Calculated properties

- reaction Ru(EtCp)2* → Ru(cyclo[C(CHCH3)CHCHCHCH])(EtCp)* + H* on Ru(0001) precovered with 5.0 O per nm², 1.59 nm² cell: harmonic transition-state theory on rev-vdW-DF2 (remark: this method missed its lab check on clean surfaces' barriers; the barrier may be too high, as the path starts above the reactants' lowest state; any barrier to entering the layer is left out; may be too fast, as any rise to the separated fragments isn't counted) log10 γ (reaction probability per gas-phase collision with the surface, no blocking by the layer, 300 °C) 0.0
- the reaction MoO2Cl2* → MoO2Cl* + Cl* on Mo(110) precovered with 10.7 O per nm², 1.12 nm² cell: harmonic transition-state theory on r2SCAN+rVV10//rev-vdW-DF2 (remark: the same calculation in rev-vdW-DF2 missed its lab check on clean surfaces' barriers; the layer has a lower arrangement that the search missed; the barrier may be far too high, as the path may not begin at the reactant's lowest pose; the layer rearranges into a higher form than its reference, and a lower one may exist; no saddle was found on the path; may be too fast, as any rise to the separated fragments isn't counted) log10 γ (reaction probability per gas-phase collision with the surface, no blocking by the layer, 300 °C) 0.0